Simulation summary

Task: estimate the r²SCAN result for the S_As–V_In complex in CuAu-I ordered In0.5Ga0.5As (In and Ga in alternate (001) planes (the real alloy is mostly random), charge -2, atom: S with 2 Ga at 2.39 Å and 1 In at 2.58 Å, part of the defect).
Answer: ground-state partial charge on sulfur from Bader analysis -0.83 e

Q: What does rev-vdW-DF2 give for H transfer to the surface, SiH2OC(CF3)(CHC(CF3)(O))* → SiHOC(CF3)(CHC(CF3)(O))* + H*, on Rh(100) (remark: this method missed its lab check; the saddle is mainly another motion than the bond's breaking; further bonds break past the saddle)?
A: The forward barrier Ea,fwd, referenced to the adsorbed reactant is 0.02 eV.

Q: What does ωB97M-V/SMD//B3LYP-D4 with no outer waters give for [Ta(C2O4)2(OH)2(H2O)]⁻(aq) (pentagonal bipyramidal, singlet, ligand bound by 4 carboxyl O; ligand, in any protonation state: oxalate)?
A: The lowest Ta–O(carboxyl) Wiberg bond index is 0.46, the largest Wiberg index of the Ta–O bonds to carboxyl donor atoms is 0.56, the lowest Ta–OH WBI is 0.90, the maximum tantalum–hydroxide bond order (Wiberg) is 1.02 and the Wiberg bond order between Ta and coordinated water is 0.34.

Q: What does HISS give for interstitial H near the interface of SiO2 on the polar faces of 4H-SiC (model 3) (3.1 Å into the amorphous SiO2 from interface 1, the Si face, (0001), of 4H-SiC against SiO2, bonded to 1 O at charge +1, bonded to 1 Si at charge -1) (remark: one site in one model; a metastable level in HSE06; its rebonding leaves an atom further out short of a bond; the defect moves or rebonds away from this site; the same calculation in HSE06 missed its lab check)?
A: The (0/-1) charge transition level above the VBM of 4H-SiC is 2.19 eV.

Task: estimate the HSE06-D3(BJ)//r2SCAN+rVV10 result for the etch step (*CH2)SiF3 + HF(g) → *CH3 + SiF4(g) (HF breaking the last Si-C back bond) on α-cristobalite SiO2(101) with 4.9 single silanols per nm² (1.63 nm² cell).
Answer: theoretical electronic band gap of the thin slab prior to the step, with surface states included 7.75 eV, E_HOMO − E_vac of the slab before reaction -9.18 eV, E_LUMO (slab, before reaction, vs. vacuum) -1.43 eV, theoretical energy gap Eg of the thin slab with its surface states at the transition state 7.81 eV, theoretical band gap Eg of the thin slab after reaction (surface states included, any gas-phase product removed) 7.57 eV and highest occupied energy level of the slab relative to vacuum after the reaction step and removal of any gaseous product -8.83 eV

Q: What does r2SCAN+rVV10 give for the reaction Nb-O + NH3 → Nb-NH2 + H-O of one molecule with one Nb-O bond in Nb2O5 in non-crystalline form (a single 1.86 Å bond, picked for its low product energy, between the attacked Nb (bound to 5 O) and the leaving O (bound to 2 Nb, bond angle 110°)) (remark: this method missed its lab check on reaction energies; a learned potential made the glass; other bonds change too; the search is unsure in glasses with a metal; the attacked bond doesn't fully break; counted from a lower form of the glass)?
A: The ΔG_rxn (25 °C, each gas at 1 bar) is -0.50 eV, the ΔG_rxn (400 °C, each gas at 1 bar) is 0.13 eV and the ΔG_rxn (900 °C, each gas at 1 bar) is 0.91 eV.

Task: estimate the HSE06 at r2SCAN's lattice result for the B_Si–B_Si complex in 4H-carborundum (P63mc) (4H polytype, 0 charge state, C1 symmetry).
Answer: d_min(B–C) at the defect 1.594 Å and ⟨d(B–C)⟩ (3 neighbors, defect B with the larger minimum B–C distance) 1.635 Å

Q: What does rev-vdW-DF2 give for gaseous MgC16H34N4, the monomer of Mg2(C8H17N2)4 (C8H17N2 has SMILES CC[N-]C(C)=NC(C)(C)C) (from the P21/c crystal, 4 f.u. per primitive cell, disorder replaced by an ordered model)?
A: The permanent dipole moment is 0.11 D.

Q: What does optB88-vdW//rev-vdW-DF2 give for CH3CH2OH(ads) → CH3CH2O(ads) + H(ads) on Ru(0001) at a F precoverage of 11.8 nm⁻² (1.02 nm² of surface per periodic cell) (remark: not checked against measurements)?
A: The reaction energy with each species adsorbed separately is 1.09 eV.

Q: What does DD-r2SCAN give for the F_N–S_N complex in gallium(III) nitride (ground-state structure at each charge state q) (remark: the pair may not be bound; its two charges lie on unlike sites or axes; not checked against measurements)?
A: The trap level Et − Ev (+1/+3) is 2.06 eV, the pressure dependence of the (+3/+1) level above EV, d(ET − EV)/dP is -6 meV/GPa and the d(EC − ET)/dp, +3/+1 level is 44 meV/GPa.

Task: estimate the ωB97M-V/SMD//B3LYP-D4 result for the intermediate in the aqueous cleavage of the Al-N bond of Al(NH2)2(NH3)-NHAl(NH2)2(NH3) (a cluster model of AlN) by HF with H3O⁺ (3 further explicit waters, etchant at 1 mol/L, its parts already together, a path on which the metal first binds the new group; at this point: with the bond whole and a new group other than water on the metal).
Answer: Wiberg bond index of the Al–N bond to the leaving group 0.42, IAO net charge q(Al) of the central atom 1.43 e and net atomic charge of the leaving N from IAO population analysis -1.00 e

Task: estimate the DD-PBE0 on HSE06 geometries result for Hf_Mg in magnesia (charge +1, spin 1/2, about D4h symmetry, nucleus: Mg with 6 O at 2.08 to 2.14 Å, 3.02 Å from the atom with the most spin, mean of 4 alike) (remark: the isotropic part lacks core polarization).
Answer: ²⁵Mg Fermi contact term a_iso 0.83 MHz and b(²⁵Mg) = (A∥ − a)/2 -0.18 MHz

Task: estimate the r2SCAN-D4/SMD//B3LYP-D4 result for Al–O bond cleavage by HCl in the aluminum silicate cluster model Al(OH)2(H2O)-OSi(OH)3 in aqueous solution (pathway with the new ligand coordinating to the metal first, 3 additional explicit waters, preformed etchant complex at 1 mol/L) (remark: this method missed its lab check; the change with temperature is unreliable; the metal has fewer neighbors than in many solids, so may react far more easily than its film; the metal may hold too few waters; ωB97M-V's barriers on metals are below measured ones; forms with a further bridge, which can be much lower, were left out).
Answer: log10(k_Eyring/s⁻¹) per bond at 80 °C with 1 mol/L pre-associated etchant 4.3

Q: What does ωB97M-V/SMD//B3LYP-D4 give for the third transition state in the aqueous cleavage of the Si-N bond of SiF2-NH in the ring SiF2NH(SiH2NH) (a cluster model of silicon nitride) by water (3 further explicit waters, in pure water, associative path; at this point: Si-N breaks)?
A: The Wiberg bond index of the Si–N bond to the leaving group is 0.22, the IAO net charge q(Si) of the central atom is 1.95 e and the net atomic charge of the leaving N from IAO population analysis is -0.99 e.

Q: What does HSE06 (relaxed in HSE06) give for one N atom replacing one O atom in amorphous In-Ga-Zn oxide (In:Ga:Zn atomic ratio 2:2:1) (at the oxygen site bound to gallium at 1.85 and 1.86 Å and to indium at 2.25 Å before defect formation) (remark: a learned potential made the glass; not checked against measurements, and a related check on crystals missed; one site in one model; includes a lasting rearrangement of the glass)?
A: The trap level Et − Ev (-1/+1) is 1.92 eV.

Task: estimate the HISS result for a Ge vacancy near the interface in a HfO2/SiO2/Si0.75Ge0.25(001) stack, Si0.75Ge0.25 strained to Si (depth 1.7 Å in Si0.75Ge0.25 from interface 4, the lower (001) Si0.75Ge0.25 face in contact with SiO2, bonded to 4 Si) (remark: one site in one model; one charge is only metastable; includes a wider rearrangement of the stack; the defect moves or rebonds away from this site; the same calculation in HSE06 missed its lab check).
Answer: thermodynamic charge transition level ε(0/-1) referenced to the Si0.75Ge0.25 valence band maximum 1.56 eV

Task: estimate the ωB97M-V/SMD//B3LYP-D4 with no outer waters result for the aqueous conversion of [Pb(C2H4NO2)(OH)(H2O)] (distorted seesaw, singlet, ligand bound by 1 amine N and 1 carboxyl O) to [Pb(C2H4NO2)(OH)(H2O)2] (seesaw, singlet, ligand bound by 1 carboxyl O) (balanced by liquid water; ligand, in any protonation state: glycinate) (remark: not checked against measurements).
Answer: standard Gibbs free energy change at 25 °C 30.9 kJ/mol

Task: estimate the DD-r2SCAN + one-dimensional multiphonon theory with HSE06 coupling result for a vacancy of Hf in HfZrO4 (Pc) (net spin 1 μB at charge -3 and 0 μB at charge -4) (remark: one charge is never the lowest (negative U); the carrier changes its orbital on the way; the host also self-traps holes; from an extrapolated curve; near or past the s-wave limit, so it only shows fast capture; such values missed their lab check badly, and real capture can be far faster).
Answer: direct nonradiative multiphonon hole capture cross section at room temperature, initial charge state -4 2.2e-14 cm²

Task: estimate the HSE06 ΔSCF on r2SCAN+rVV10 geometries result for a C atom (bonded to 3 H and C; 2.1 Å above the adsorbate-free surface's top heavy atom; one of 2 alike) of intact adsorbed AlEt3 on bare Ge(100), with buckled dimers (p(2×2)) (coverage 0.78 per nm²) (remark: not checked against measurements; at best metastable, as a reacted form is lower).
Answer: C 1s binding energy shift relative to C bonded to 3 H and C in gas-phase AlEt3 -1.42 eV

Task: estimate the PBEsol on rescaled r2SCAN geometries result for one nitrogen atom introduced into the amorphous Ta50Si20N30 structure (most favorable site in a single supercell, 1.95, 2.08, 2.16 and 2.17 Å from nearby Ta atoms, zero-point energy not included) (remark: not checked against measurements; the glass itself settled at a site, which makes this unsure; a learned potential made the glass).
Answer: ΔE_sol per atom from N2(g) at the lowest-energy site -1.77 eV

Task: estimate the GGA-PBEsol result for the band of the antisymmetric Sn-O stretch of O bonded to Hf and three Sn (the lower in wavenumber of 2 such; one mode per cell) at the reacting site after the step HfCl4 → HfCl3* + Cl* on bare rutile SnO2(110) (1.3 nm² cell) (remark: the product may have lower forms).
Answer: avg. bond length (stretching bonds) 2.126 Å

Task: estimate the RPBE//r2SCAN+rVV10 result for the reaction HCl(g) → Cl(surface) + 1/2 H2(g) on reconstructed clean β-Si3N4(0001) surface after adsorption of 2.7 Cl/nm² (simulation cell with a 1.50 nm² cross-section parallel to the surface) (remark: not checked against measurements; a rebuilt layer, which a real surface needn't reach; its edge-sharing tetrahedra may be unusually reactive).
Answer: mean differential reaction energy over the range from zero to this coverage -0.79 eV

Task: estimate the HSE06 result for amorphous indium gallium oxide (In:Ga = 1:2 in atomic ratio) with interstitial fluorine (mean over 6 sites with 1 In + 1 Ga around the defect's anion) (remark: a learned potential made the glass; not checked against measurements; a lower hop is often missed; one hop doesn't show how mobile it is).
Answer: lowest single-jump migration energy of F (charge -1) 1.20 eV

Task: estimate the TASK on r2SCAN+rVV10 geometries result for 2H-MoS2 (P63/mmc) with Cl on 1% of the S sites (3.7×10²⁰ cm⁻³) (bulk layered crystal, periodic array of neutral dopants, at the undoped r2SCAN+rVV10 lattice, site symmetry m, no spin-orbit coupling) (remark: not checked against measurements; another form is close in energy, and other methods may prefer it).
Answer: theoretical mean energy of the lowest majority-spin impurity band in the gap above the valence band edge 0.74 eV, theoretical E_min(IB, majority spin) − E_VBM for the lowest in-gap impurity band 0.72 eV, theoretical E_top − E_VBM of the lowest majority-spin in-gap impurity band 0.76 eV, degree of filling of the lowest majority-spin impurity band in the forbidden gap 100 %, share on Cl of the lowest majority-spin impurity band in the gap 9 % and Cl-neighbor share of the lowest majority-spin in-gap impurity band 62 %

Task: estimate the PBEsol (partly with r2SCAN force constants) + T-matrix and Boltzmann transport result for Ru_Ga in gallium(III) phosphide (+1 charge state, 1 × 10²⁰ defects per cm³, excluding phonon scattering by free carriers) (remark: the same calculation in r2SCAN missed its lab check on dopants that give free carriers; the defect's scattering is probably a little low; from a small supercell, whose images affect the defect strongly).
Answer: average inverse relaxation time for phonon-defect scattering at 0.5 THz (force-constant change ΔK only) 0.0023 ns⁻¹, average inverse relaxation time for phonon-defect scattering at 1 THz (force-constant change ΔK only) 0.041 ns⁻¹, average inverse relaxation time for phonon-defect scattering at 1.5 THz (force-constant change ΔK only) 0.41 ns⁻¹, average inverse relaxation time for phonon-defect scattering at 2 THz (force-constant change ΔK only) 3.7 ns⁻¹ and average inverse relaxation time for phonon-defect scattering at 3 THz (force-constant change ΔK only) 29 ns⁻¹

Task: estimate the PBE0-D3(BJ)/SMD//B3LYP-D4 result for the aqueous cleavage of the Si-Si bond of Si(SiH3)(OH)2-SiH3 (a cluster model of silicon) by OH⁻ (6 further explicit waters, etchant at 1 mol/L, associative path) (remark: this method missed its lab check; the change with temperature is unreliable).
Answer: log10 of the reaction rate per bond in 1/s from the Eyring equation at 80 °C with 1 M etchant 3.9

Task: estimate the HSE06 result for substitutional B on the Si site near the Si3N4 surface covered with SiO2 (layer: amorphous SiO2, distance from interface 2: 0.8 Å, bonded atoms: 1 N + 3 O) (remark: one site in one model).
Answer: total spin magnetisation in charge state +1 0.00 μB, length of the shortest bond formed by the B atom, with O, charge state +1 1.354 Å and IAO partial charge on B (charge state +1) 0.64 e

Task: estimate the r²SCAN result for a regular Si-Si bond with added H and OH near the interface of Si4O5N2 on Si(001) (1.0 Å from interface 1 on the Si side) (remark: one site in one model; shallow levels aren't counted; a lower structure may be missing).
Answer: most stable charge state over the full Si bandgap 0.00 e

Q: What does RPBE//rev-vdW-DF2 give for the decomposition of *(CH3)2NNH2 to *N(CH3)2 and *NH2 on NH-modified Ir(111) (NH coverage 7.8 nm⁻²) (1.03 nm² of surface per periodic cell) (remark: the layer has a lower arrangement that the search missed; it binds differently on the clean surface)?
A: The coverage-induced shift of the transition-state energy from its clean-surface value, both relative to the gas phase is 1.99 eV.

Q: What does r2SCAN+rVV10 give for one N atom on free-standing monolayer h-BN with a four-atom hole (one N and its three neighbours) (remark: r2SCAN+rVV10 missed the one such barrier measured; the atom falls into the opening, which then holds it; a hop in from further out wasn't calculated; leaving the opening costs more; changing places with one of the sheet's atoms may be far easier)?
A: The energy barrier from its landing spot through the sheet to the opposite side is 0.00 eV.

Q: What does HSE06 give for the Hf_La–Y_La complex in A-type lanthanum(III) oxide (charge 0, spin 1/2, about C1 symmetry, nucleus: Hf with 6 O at 2.10 to 2.16 Å, part of the defect, 3.78 Å from the atom with the most spin)?
A: The net spin within the atom's Voronoi cell is 0.003 electrons and the atomic d spin population ρd (PAW sphere) is 0.002 electrons.

Q: What does LAK on r2SCAN geometries give for a Ga atom (bonded to 4 O; 3.39 Å from the defect) at an O vacancy holding one H (charge +1; as H on metal; the missing O was bonded to 1 In and 2 Ga; nearest metals Ga at 2.0 Å, In at 2.1 Å, Ga at 3.0 Å, Ga at 3.1 Å and Ga at 3.6 Å) in amorphous indium gallium oxide with an atomic In:Ga ratio of 1:5 (remark: such values missed their lab check; a learned potential made the glass)?
A: The NQCC C_Q for Ga-71 is 22.2 MHz.